{"compound": "Zn2Cd3Hg3Se2Te6", "space_group": "P1, No. 1", "method": "MACE-MPA-0 (machine-learned potential)", "volume [Å³/atom]": 33.4}
{"compound": "HfZnGa", "space_group": "P6_3/mmc, No. 194", "method": "r2SCAN+D3(BJ)", "theoretical band gap [eV]": 0.00}
{"compound": "La2O2S (lanthanum oxysulfide)", "space_group": "P-3m1, No. 164", "system": "lattice fixed to that of Pr2O2S", "method": "DFT (PBEsol)", "mean distance to the nearest neighbour [Å]": 2.443, "mean distance from the La site to its 4 nearest neighbours [Å]": 2.339}
{"compound": "IrMoO5", "space_group": "Amm2, No. 38", "system": "8 GPa", "method": "PBEsol+DMFT", "theoretical band gap [eV]": 0.00}
{"compound": "Pb4Sn2S3Se3", "space_group": "Cm, No. 8", "system": "(100) in-plane biaxial strain of -1.5%", "method": "DFT-LDA", "volume [Å³/atom]": 25.4}
{"compound": "Lu3In5", "space_group": "Cmmm, No. 65", "system": "lattice fixed to that of Sc3In5", "method": "DFT (PBEsol)", "density of states within about 0.2 eV of the Fermi level [states/eV per atom]": 0.457, "shear modulus (Hill average) [GPa]": 44.95, "Young's modulus (Hill average) [GPa]": 115.7, "Poisson's ratio (Hill average)": 0.287, "longitudinal speed of sound in a polycrystal [km/s]": 3.795, "transverse speed of sound in a polycrystal [km/s]": 2.075}
{"compound": "ScNi2TaO6", "space_group": "R3", "method": "HSE12s", "net moment [μB/atom]": 0.00}
{"compound": "CdBi2S4", "space_group": "R-3m, No. 166", "method": "HSE06+D3", "lattice constant a [Å]": 3.977, "lattice constant c [Å]": 37.55, "density [g/cm³]": 6.380, "mean distance to the nearest neighbour [Å]": 2.712}
{"compound": "Ba5N2SeS", "space_group": "Cm, No. 8", "method": "HLE17", "theoretical smallest direct gap [eV]": 1.716}
{"compound": "WTiO4", "space_group": "I4_1md, No. 109", "system": "(001) in-plane biaxial strain of +2.4%", "method": "r2SCAN+rVV10", "remark": "doubtful: the average over energy may be far from the value at the Fermi level itself, and can even change the other way", "density of states within about 0.4 eV of the Fermi level [states/eV per atom]": 0.477}
{"compound": "ZrPdCuTl", "space_group": "F-43m", "method": "DFT-LDA", "density of states within about 0.2 eV of the Fermi level [states/eV per atom]": 0.390, "mean Fermi velocity [10⁵ m/s]": 4.894}
{"compound": "CaScIn6", "space_group": "P4/mmm, No. 123", "method": "N12", "density of states within about 0.2 eV of the Fermi level [states/eV per atom]": 0.538}